Simulation summary

crystal	system	functional	remark	result
bare Cu(111) substrate	ordered monolayer of the thiol C6HF5S (R-SH → RS* + ½ H2, R = pentafluorophenyl), 3.64 molecules per nm², 2 per cell	BEEF-vdW on rev-vdW-DF2 geometries	not checked against measurements; without the metal adatoms that real thiolates bind	reaction energy per molecule (from the uncoated surface and the gas, negative if favourable) -0.86 eV
bare Mo(110) substrate	ordered monolayer of the phosphonic acid C8H19O3P (R-PO(OH)2 → RPO3H* + ½ H2, R = octyl), 3.58 molecules per nm², 1 per cell	r²SCAN+rVV10 on rev-vdW-DF2 geometries	not checked against measurements	reaction energy per molecule (from the uncoated surface and the gas, negative if favourable) -3.45 eV; work function of the uncoated surface 4.76 eV
clean α-Al2O3(0001) surface	ordered monolayer of the phosphonic acid C12H11O3P (R-PO(OH)2 → RPO3H* + H*, R = biphenyl-4-yl, H* on a surface anion), 3.41 molecules per nm², 2 per cell	optB88-vdW on rev-vdW-DF2 geometries	not checked against measurements; protons moved, so the layer isn't quite the equation's product; includes a rearrangement of the surface	reaction energy per molecule (from the uncoated surface and the gas, negative if favourable) -4.51 eV
bare W(110) substrate	ordered monolayer of the carboxylic acid C7H6O2 (R-COOH → RCOO* + ½ H2, R = phenyl), 4.04 molecules per nm², 2 per cell	rev-vdW-DF2	not checked against measurements	reaction energy per molecule (from the uncoated surface and the gas, negative if favourable) -2.48 eV; reaction energy per area (from the uncoated surface and the gas, negative if favourable) -10.0 eV/nm²; work function of the uncoated surface 5.08 eV